At the HSE06 (partly with r²SCAN force constants) + T-matrix and Boltzmann transport level, Be on the Zn site (Be(Zn)) in zinc-blende ZnSe (space group F-43m) (uncharged) (remark: the same calculation in r2SCAN missed its lab check; a lower structure may have been missed; this charge state may not be the stable one) shows a critical defect density n_c for a 10% loss of lattice thermal conductivity (LTC) at 300 K of 5.8e+19 per cm³.

According to HSE06 (partly with r²SCAN force constants) + T-matrix and Boltzmann transport, S on the C site (S(C)) in 4H-silicon carbide (4H, C(h) site, neutral defect, directionally averaged) (remark: the same calculation in r2SCAN missed its lab check; from a small supercell, whose images affect the defect strongly) has a critical defect density n_c for a 10% loss of lattice thermal conductivity (LTC) at 300 K of 7.2e+18 per cm³ and a critical defect density n_c for a 50% loss of lattice thermal conductivity (LTC) at 300 K of 1.4e+20 per cm³.